First-principles data

[r2SCAN molecular dynamics] initially clean Ru(0001) with 1.3 O atoms added per nm², recoil ejection of O from the surface, 0.76 nm² slab at 0 K, outermost O with 3 bonds to substrate Ru, launched at 6.549 eV along the outward normal, single run: out-of-plane kinetic energy of the oxygen atom at 6.28 fs = 5.14 eV, out-of-plane kinetic energy of the oxygen atom at 14.01 fs = 2.73 eV, out-of-plane kinetic energy of the oxygen atom at 25.23 fs = 1.20 eV, out-of-plane kinetic energy of the oxygen atom at 38.55 fs = 0.69 eV, out-of-plane kinetic energy of the oxygen atom at 59.55 fs = 0.38 eV
[r2SCAN molecular dynamics] reconstructed bare β-Ga2O3(010), recoil ejection of O from the surface, cell 1.37 nm², 0 K, highest O in the slab (2 O-Ga bonds to the surface) recoiling with 9.37 eV at 25° from the outward normal, azimuth random and open, single trajectory: out-of-plane kinetic energy of the oxygen atom at 6.11 fs = 6.37 eV, out-of-plane kinetic energy of the oxygen atom at 11.99 fs = 4.67 eV, out-of-plane kinetic energy of the oxygen atom at 18.6 fs = 3.30 eV, out-of-plane kinetic energy of the oxygen atom at 28.5 fs = 2.01 eV, out-of-plane kinetic energy of the oxygen atom at 39.74 fs = 1.17 eV, out-of-plane kinetic energy of the oxygen atom at 53.99 fs = 0.71 eV